DFT results

PET-OMAD-S (machine-learned potential) predicts that C15 Al₂Sc (+1.5% uniaxial strain along [111]) has an E_strained − E_unstrained of 1.608 meV per atom and a uniaxial stress (tension positive) of 1.970 GPa. PBE+D4 gives LiPF6 (R-3) (+2% biaxial strain in the (0001) plane) an E_strained − E_unstrained of 0.012 meV per atom and a ⟨σ∥⟩ (tension positive) of 0.628 GPa.